Simulation summary

(100) Pb$_3$Sn$_2$SSe$_4$ surface (I4/mmm), film thickness 4.2 Å
functional: DFT-LDA
electron affinity: 3.70 eV

Y$_3$Al$_2$ (P4/mbm), neutral Al-on-Y antisite (6-fold site), simulation box of 30 atoms
functional: r2SCAN meta-GGA
mean outward shift of the defect site's first shell of neighbours: -0.010 Å
largest shift of a host atom: 0.165 Å

CsRbAuP (Ama2), neutral Cs-on-Rb antisite, 32-atom cell, from the pure elements
functional: DFT (PBEsol)
defect formation energy: -0.06 eV

(100) LaTiPt$_2$Zn surface (I$\bar{4}$m2), film thickness 6.0 Å
functional: r2SCAN meta-GGA
work function: 3.59 eV

germania (GeO$_2$) (C2/m)
functional: HSE06 hybrid DFT
energy of formation: -1.65 eV per atom
experimental value: GeO2 (phase not stated): formation enthalpy = -580 kJ/mol (298 K)

Sr$_4$Te$_3$ (R$\bar{3}$m), neutral Sr monovacancy (6-fold site), simulation box of 28 atoms
functional: AM05
remark: doubtful: the moment doesn't fit the electron count, so bands are partly filled on this k-mesh
net spin moment of the cell: 1.56 μB
largest spin moment on one atom: 0.025 μB

Ba$_2$Sn$_3$S$_8$ (C2/m), As-for-S substitution (site 2 of 3), 1-in-16 replacement
functional: GAM
remark: doubtful: it includes the strain energy of another functional's geometry
substitution energy: 1.81 eV

(100) Y$_2$Sb surface (I4/mmm), film thickness 8.7 Å
functional: HISS+SOC
calculated band gap: 0.00 eV

ReSSe (I-4m2), neutral H interstitial, 24-atom cell, from the pure elements
functional: DFT (PBEsol)
defect formation energy: 1.09 eV

(110) SnPo surface (F$\bar{4}$3m), film thickness 7.6 Å
functional: DFT (PBEsol)
ionization potential: 4.35 eV

Sr2Ca2Mg2P2BiSb (Cm)
functional: SevenNet-l3i5 (machine-learned potential)
energy of formation: -0.95 eV per atom

AuCu$_2$Al$_3$ (P4/mmm)
functional: DFT-LDA
density of states within about 0.4 eV of the Fermi level: 0.266 states/eV per atom